Computed values

| Crystal | Space group | Functional | Atomic volume [Å³ per atom] |
|---|---|---|---|
| GaMgSrZn₂ | I4mm, tetragonal | DFT (r2SCAN) | 22.2 |
| AgCl₅CuTl₂ | Cmc2₁, orthorhombic | r2SCAN+U+rVV10 | 24.5 |
| Nb₃Ru₂ | P4/mmm, tetragonal | DFT (r2SCAN) | 16.2 |
| Cl₆InNa₂Np | R3, rhombohedral | r2SCAN+U | 29.3 |